Simulation summary

| crystal | symmetry | system | functional | remark | result | experiment |
|---|---|---|---|---|---|---|
| ordered Hf₀.₅Zr₂.₅Zn₂ | #123 | - | r²SCAN | - | shear modulus 50 GPa; Young's modulus 130 GPa | - |
| Fe₃Li₅Sb₂O₁₀ | #1 | - | r2SCAN+U | the magnetic order is undecided | largest atomic moment 3.42 μB; magnetisation 0.23 T; lead of parallel spins over the best other order -17 meV per magnetic atom | - |
| ordered ZnTe₀.₂Se₀.₈ | #119 | - | G0W0@r2SCAN, with spin-orbit coupling where it matters, at 300 K | - | density-of-states mass of the electrons by G0W0 0.14 mₑ | - |
| Ir₅Y₆ | #71 | - | r2SCAN+rVV10 | - | net magnetic moment 0.00 μB/atom | - |
| CuIn3Sb2Te2 | P-4m2 | - | HSE06 | - | calculated least direct gap 0.49 eV | - |
| tristrontium aluminate | #166 | - | DD-RSH-CAM with spin-orbit coupling | - | calculated band gap 6.89 eV | Sr3Al2O6 (Pa-3): band gap 6.3 eV |
| Ta₂AgTe₄ | #6 | - | r²SCAN | - | net magnetic moment 0.00 μB/atom | - |
| Tl₂Cs₄O | #166 | (101̄1) surface | r²SCAN | perhaps lowered by a distortion | surface energy 0.18 J/m2 | - |
| wurtz-stannite GaCd₂AgS₄ | - | - | r²SCAN | - | density 4.69 g/cm³; energy above competing phases -1 meV/atom; cohesive energy 3.18 eV/atom | density 4.7557 g/cm³ (orthorhombic, X-ray density) |
| Th₇Te₁₂ | #174 | - | r2SCAN+rVV10 | - | ratio of the second-greatest to the greatest of the three principal plasma energies 0.41; share of sunlight that a flat surface absorbs 64 %; transmittance of daylight through a film 200 nm thick 1 %; plasmonic quality −ε1/ε2 at 555 nm 0.00; reflectance at 555 nm 36 %; contrast of the reflectance between polarisations at 555 nm 0 points | - |
| Ir₂Pr₃SrGe₆ | #191 | - | r²SCAN | - | bulk modulus 85 GPa | - |
| hexagonal lanthanum oxide | - | element: O | HSE06, with a core hole | - | range of the O 1s binding energies over the sites in HSE06 0.41 eV | - |